Computed values

monoclinic CaGa4O7 (20-1) on a hexagonal WSe2 (0001) substrate by r2SCAN+rVV10 with HSE06 band edges → valence-band offset (film minus the substrate) -1.84 eV, conduction-band offset (film minus the substrate) 1.23 eV
Pbam Bi2Al4O9(010) on P63/mmc WS2(0001) by r2SCAN+rVV10 with HSE06 band edges → valence-band offset (film minus the substrate) -1.00 eV, conduction-band offset (film minus the substrate) 1.36 eV
cubic Ge (110) on a cubic AlP (110) substrate by r2SCAN+rVV10 → valence-band offset (film minus the substrate) 1.71 eV
cubic AlAs (110) on a cubic K2Se (110) substrate by r2SCAN+rVV10 with HSE06 band edges → valence-band offset (film minus the substrate) 1.57 eV, conduction-band offset (film minus the substrate) 0.59 eV
F-43m ZnS(110) on Pmc21 InGaN2(100) [wurtzite (11-20)] by r2SCAN+rVV10 with HSE06 band edges → valence-band offset (film minus the substrate) -0.29 eV, conduction-band offset (film minus the substrate) 1.52 eV
tetragonal Ga2AsP (001) [zincblende (100)] on a tetragonal BaMoO4 (001) substrate by r2SCAN+rVV10 with HSE06 band edges → valence-band offset (film minus the substrate) 4.47 eV, conduction-band offset (film minus the substrate) 0.70 eV
R-3m YOF(0001) on R-3m CsICl2(01-12) by r2SCAN+rVV10 with HSE06 band edges → valence-band offset (film minus the substrate) -0.72 eV, conduction-band offset (film minus the substrate) 2.74 eV
cubic GaSb (110) on a rhombohedral RbNdS2 (10-14) substrate by r2SCAN+rVV10 with HSE06 band edges (remark: 4f levels left out) → valence-band offset (film minus the substrate) 1.81 eV, conduction-band offset (film minus the substrate) -0.66 eV
P63/mmc BN(0001) on C2/m Ga2O3(100) by r2SCAN+rVV10 with HSE06 band edges → valence-band offset (film minus the substrate) 1.41 eV, conduction-band offset (film minus the substrate) 2.76 eV
orthorhombic GeAsSe (001) on a tetragonal ZnGa2S4 (100) substrate by r2SCAN+rVV10 with HSE06 band edges → valence-band offset (film minus the substrate) 1.72 eV, conduction-band offset (film minus the substrate) 0.42 eV
tetragonal InGaP2 (112) [zincblende (110)] on a tetragonal CuInSe2 (110) substrate, fit 2 by r2SCAN+rVV10 with HSE06 band edges (remark: not checked against measurements) → valence-band offset (film minus the substrate) -0.17 eV, conduction-band offset (film minus the substrate) 0.87 eV
cubic Rb2PbCl6 (110) on a cubic BN (110) substrate by r2SCAN+rVV10 with HSE06 band edges → valence-band offset (film minus the substrate) -0.80 eV, conduction-band offset (film minus the substrate) -4.31 eV